We ran vdW-DF2 on HfBr4 adsorbed on bare Mo(110) (coverage 0.89 per nm², intact) (remark: partly dissociated, with a bond stretched by over 18%) and found that its shortest bond from adsorbate Hf to surface Mo is 2.83 Å.